Computed values

compound & symmetry & case & method & result \\
\hline
monoclinic HfO2 & P21/c & Cr on Hf's site, charge +1, spin 1/2, about C1 symmetry & DD-PBE0 on HSE06 geometries & net spin magnetization summed over all Cr sites 1.19 electrons; net spin magnetization summed over all Hf sites 0.02 electrons; net spin magnetization summed over all O sites -0.20 electrons \\
monoclinic gallium(III) oxide & - & Cr incorporated on the Ga sublattice (Cr(Ga)), net charge 0, electron spin 3/2, host Ga site with 6 bonds to O averaging 2.00 Å, symmetry close to Cs & r2SCAN on HSE06 geometries & net spin magnetization summed over all Cr sites 2.81 electrons; net spin magnetization summed over all Ga sites 0.04 electrons; net spin magnetization summed over all O sites 0.14 electrons \\
c-indium(III) oxide & - & Cr incorporated on the In sublattice (Cr(In)), spin-1 defect with charge +1, at the indium site surrounded by 6 oxygen atoms at an average of 2.19 Å, symmetry close to C2 & PBEsol on HSE06 geometries & net spin magnetization summed over all Cr sites 1.93 electrons; net spin magnetization summed over all In sites 0.05 electrons; net spin magnetization summed over all O sites 0.02 electrons \\
InGaZnO4 & P2/m & Cr on Ga's site, Ga and Zn ordered in rows, charge +2, spin 1/2, about Cs symmetry & DD-PBE0 on HSE06 geometries & net spin magnetization summed over all Cr sites 1.03 electrons; net spin magnetization summed over all Ga sites 0.00 electrons; net spin magnetization summed over all In sites 0.01 electrons; net spin magnetization summed over all O sites -0.04 electrons; net spin magnetization summed over all Zn sites 0.00 electrons \\
diamond cubic silicon & Fd-3m & Cr interstitial (Cr(i)), defect charge +1, electron spin 5/2, local symmetry close to T_d & HSE06 & net spin magnetization summed over all Cr sites 3.96 electrons; net spin magnetization summed over all Si sites 1.03 electrons \\
alpha-quartz SiO2 & P3221 & Cr on Si's site, charge -1, spin 3/2, about C2 symmetry & DD-PBE0 on HSE06 geometries & net spin magnetization summed over all Cr sites 2.78 electrons; net spin magnetization summed over all O sites 0.19 electrons; net spin magnetization summed over all Si sites 0.03 electrons \\
hexagonal gallium nitride & - & Cr incorporated on the Ga sublattice (Cr(Ga)), charge q = +1, electron spin 1, symmetry ≈ C_3v & HSE06 & net spin magnetization summed over all Cr sites 2.01 electrons; net spin magnetization summed over all Ga sites 0.08 electrons; net spin magnetization summed over all N sites -0.10 electrons \\
β-silicon nitride & - & Cr incorporated on the Si sublattice (Cr(Si)), defect charge 0, total spin 1, approximate point group Cs & HSE06 & net spin magnetization summed over all Cr sites 1.92 electrons; net spin magnetization summed over all N sites 0.03 electrons; net spin magnetization summed over all Si sites 0.05 electrons \\